Simulation summary

crystal	space group	system	method	remark	result
MoPAs	C2/m, #12	(110) surface plane, 8.9-Å-thick slab	r²SCAN	-	average distance from each atom to its closest neighbor 2.414 Å; slab thickness between the outermost nuclei 8.258 Å; minimum nearest-neighbour distance 2.247 Å
USb	Fm-3m, #225	(001) surface plane, 9.1-Å-thick slab	GGA-PBEsol	-	average distance from each atom to its closest neighbor 2.983 Å; slab thickness between the outermost nuclei 6.418 Å; minimum nearest-neighbour distance 2.910 Å
Sn2HgBi2	P-1, #2	(100) surface plane, 17.6-Å-thick slab	GGA-PBEsol	-	average distance from each atom to its closest neighbor 3.062 Å; slab thickness between the outermost nuclei 16.92 Å; minimum nearest-neighbour distance 3.030 Å
Li2SrGeS4	I-42m, #121	(100) surface plane, 13.0-Å-thick slab	GGA-PBEsol	-	average distance from each atom to its closest neighbor 2.364 Å; slab thickness between the outermost nuclei 12.56 Å; minimum nearest-neighbour distance 2.189 Å
MoSi2	Pnma	(001) surface, 12.5 Å film	r²SCAN	-	average distance from each atom to its closest neighbor 2.488 Å; slab thickness between the outermost nuclei 11.06 Å; minimum nearest-neighbour distance 2.423 Å
Mn2AuN	R-3m, #166	(11-20) surface plane, 4.3-Å-thick slab	GGA-PBEsol	doubtful	average distance from each atom to its closest neighbor 2.094 Å; slab thickness between the outermost nuclei 2.912 Å; minimum nearest-neighbour distance 1.871 Å
YAuO	P4/nmm, #129	(100) surface plane, 9.5-Å-thick slab	r²SCAN	-	average distance from each atom to its closest neighbor 2.417 Å; slab thickness between the outermost nuclei 7.808 Å; minimum nearest-neighbour distance 2.127 Å
Au3Ga2Al	Pmmn, #59	(001) surface plane, 5.2-Å-thick slab	r²SCAN	-	average distance from each atom to its closest neighbor 2.570 Å; slab thickness between the outermost nuclei 3.205 Å; minimum nearest-neighbour distance 2.554 Å
ScGa2AlO6	C2/c	(001) surface, 10.3 Å film	HSE	-	average distance from each atom to its closest neighbor 1.827 Å; slab thickness between the outermost nuclei 9.404 Å; minimum nearest-neighbour distance 1.739 Å
Sc3SeS2	Immm, #71	(100) surface plane, 3.7-Å-thick slab	r²SCAN	-	average distance from each atom to its closest neighbor 2.466 Å; slab thickness between the outermost nuclei 3.369 Å; minimum nearest-neighbour distance 2.428 Å
RhPd	-	(0001) film, about 9 Å thick ({0001} on the underlying hexagonal axes), with Li for the outermost Pd	GGA-PBEsol	-	average distance from each atom to its closest neighbor 2.566 Å; separation of the outermost nuclei along the surface normal 6.217 Å; minimum distance d_min from a substitution site to any atom in the rest of the slab 2.566 Å
PtB	I4/mmm, #139	(100) surface plane, 9.5-Å-thick slab	r²SCAN	-	average distance from each atom to its closest neighbor 1.910 Å; slab thickness between the outermost nuclei 7.530 Å; minimum nearest-neighbour distance 1.670 Å